formula	case	functional	C–H distance in the transition state, breaking bond [Å]	transition-state imaginary-mode wavenumber with immobile slab atoms, sign dropped [cm^-1]	net Bader charge of the adsorbate at the transition state [e]	zero-point vibrational energy correction to the forward reaction barrier [eV]
the reaction Ir(CH2CHCH2)3* → Ir(CH2CHCH2)2(CH2CCH2)* + H* on Ir(211) precovered with 2.2 CH2CHCH2 per nm²	1.82 nm² cell	rev-vdW-DF2	1.71	546	-0.54	-0.13